First-principles data

[rev-vdW-DF2] Mo/N-terminated β-Mo2N(001) with adsorbed C6H6: d_min(C–Mo), adsorbate C to surface Mo = 2.24 Å, longest C–C bond in the adsorbed species = 1.48 Å
[HSE06 ΔSCF] a-HfO2-coated a-SiO2, O atom (bonded to 2 Si at 1.70 to 1.71 Å and 1 Hf at 2.33 Å; 1.4 Å into the amorphous SiO2 from the interface) in a stack (remark: atoms' shifts narrowly missed their lab check; one small model of the interface; includes this model's interface dipole): EB − ⟨EB⟩ for O 1s (average taken inside the amorphous HfO2) = 2.16 eV